Ti4N (Pm-3m) was studied in r2SCAN, where its D_calc equals 4.74 g/cc, its cohesive energy (E_coh) equals 5.52 eV atom⁻¹ and its D(EF) equals 0.641 per eV per atom. Within r2SCAN, MgPtZn (Cmcm) is found to have a D_calc of 9.51 g/cc, a signed distance to the hull of all other phases (positive above) of 35 meV atom⁻¹, a cohesive energy (E_coh) of 3.60 eV atom⁻¹ and a D(EF) of 0.34 per eV per atom. Within r2SCAN, Y3ScO6 (R-3) is found to have a D_calc of 4.80 g/cc, a signed distance to the hull of all other phases (positive above) of -5 meV atom⁻¹ and a cohesive energy (E_coh) of 7.22 eV atom⁻¹. Ca3Al2N4 (C2/c) was studied in r2SCAN, where its D_calc equals 3.21 g/cc, its signed distance to the hull of all other phases (positive above) equals -10 meV atom⁻¹ and its cohesive energy (E_coh) equals 4.96 eV atom⁻¹. Experiment gives Ca3Al2N4 (monoclinic, first polymorph) a density of 3.097 g/cm³ (single crystal, calculated from X-ray cell). Within r2SCAN, ReMn2B (Cmcm) is found to have a D_calc of 11.63 g/cc, a signed distance to the hull of all other phases (positive above) of -2 meV atom⁻¹, a cohesive energy (E_coh) of 5.30 eV atom⁻¹ and a D(EF) of 0.32 per eV per atom. Cs2CaTe2 (Ibam) was studied in r2SCAN, where its D_calc equals 3.68 g/cc, its signed distance to the hull of all other phases (positive above) equals 33 meV atom⁻¹ and its cohesive energy (E_coh) equals 3.09 eV atom⁻¹. Cs8Cd8In7TiF48 (P-1) was studied in r2SCAN, where its D_calc equals 4.80 g/cc, its signed distance to the hull of all other phases (positive above) equals 17 meV atom⁻¹ and its cohesive energy (E_coh) equals 3.92 eV atom⁻¹. Within r2SCAN, CuAlOS (P4/nmm) is found to have a D_calc of 4.06 g/cc, a signed distance to the hull of all other phases (positive above) of 177 meV atom⁻¹ and a cohesive energy (E_coh) of 4.90 eV atom⁻¹. Bi2OTe2 (P4/nmm) was studied in r²SCAN+rVV10, where its D_calc equals 8.16 g/cc, its signed distance to the hull of all other phases (positive above) equals 100 meV atom⁻¹ and its cohesive energy (E_coh) equals 3.13 eV atom⁻¹. YBO3 (Cmcm) was studied in r2SCAN, where its D_calc equals 4.50 g/cc, its signed distance to the hull of all other phases (positive above) equals -80 meV atom⁻¹ and its cohesive energy (E_coh) equals 7.11 eV atom⁻¹. coloradoite (HgTe) was studied in r²SCANh, where its D_calc equals 7.75 g/cc and its signed distance to the hull of all other phases (positive above) equals -234 meV atom⁻¹. As measured, it has a density of 8.081 g/cm³ (single crystal, 290 K). Hf4CoAg (P4/mmm) was studied in PBEsol, where its D_calc equals 13.20 g/cc, its signed distance to the hull of all other phases (positive above) equals 31 meV atom⁻¹ and its D(EF) equals 0.59 per eV per atom. Within r²SCAN+rVV10, AgBiP2Se6 (R-3) is found to have a D_calc of 5.52 g/cc, a signed distance to the hull of all other phases (positive above) of -17 meV atom⁻¹ and a cohesive energy (E_coh) of 3.14 eV atom⁻¹. Ba2La2O5 (Pnma) was studied in r2SCAN, where its D_calc equals 5.63 g/cc, its signed distance to the hull of all other phases (positive above) equals 70 meV atom⁻¹ and its cohesive energy (E_coh) equals 6.12 eV atom⁻¹. CuBe7Sn8As16 (I-4) was studied in r²SCANh, where its D_calc equals 5.30 g/cc and its signed distance to the hull of all other phases (positive above) equals 16 meV atom⁻¹. Within r²SCAN+rVV10, β-HfNCl is found to have a D_calc of 7.46 g/cc, a signed distance to the hull of all other phases (positive above) of -159 meV atom⁻¹ and a cohesive energy (E_coh) of 6.46 eV atom⁻¹. Within r²SCAN+rVV10, KNaS3 (Cmc21) is found to have a D_calc of 2.13 g/cc, a signed distance to the hull of all other phases (positive above) of 13 meV atom⁻¹ and a cohesive energy (E_coh) of 3.15 eV atom⁻¹. Within r²SCANh, Ba4YbSn11O16 (Pm) (nonmagnetic calculation) is found to have a D_calc of 6.09 g/cc. Within r2SCAN, AgSbTe2 (R-3m) is found to have a D_calc of 7.09 g/cc, a signed distance to the hull of all other phases (positive above) of 20 meV atom⁻¹, a cohesive energy (E_coh) of 2.59 eV atom⁻¹ and a D(EF) of 0.22 per eV per atom. When AgSbTe2 (Fm-3m) is measured, the density is 7.12 g/cm³ (composition may be Ag19Sb29Te52). 1T-TaS2 (P-3m1) was studied in r2SCAN, where its D_calc equals 6.64 g/cc, its signed distance to the hull of all other phases (positive above) equals 23 meV atom⁻¹, its cohesive energy (E_coh) equals 5.80 eV atom⁻¹ and its D(EF) equals 0.51 per eV per atom. Experiment gives TaS2 (P-3m1) a density of 7.16 g/cm³ (1s, x-ray). Experiment gives TaS2 (phase not stated) a cohesive energy of 5.87 eV per atom. Within PBEsol, CaMgSi (Pnma) is found to have a D_calc of 2.30 g/cc, a signed distance to the hull of all other phases (positive above) of -70 meV atom⁻¹ and a D(EF) of 0.06 per eV per atom. Within r2SCAN, Ga2GeS (I-42d) is found to have a D_calc of 4.59 g/cc, a signed distance to the hull of all other phases (positive above) of 9 meV atom⁻¹ and a cohesive energy (E_coh) of 3.50 eV atom⁻¹. Within r2SCAN, Zr2CoCuGe2 (P3m1) is found to have a D_calc of 7.77 g/cc, a signed distance to the hull of all other phases (positive above) of 14 meV atom⁻¹, a cohesive energy (E_coh) of 5.28 eV atom⁻¹ and a D(EF) of 0.11 per eV per atom. Ag4SnSe5 (I4/m) was studied in r2SCAN, where its D_calc equals 7.20 g/cc, its signed distance to the hull of all other phases (positive above) equals 32 meV atom⁻¹, its cohesive energy (E_coh) equals 2.93 eV atom⁻¹ and its D(EF) equals 0.31 per eV per atom.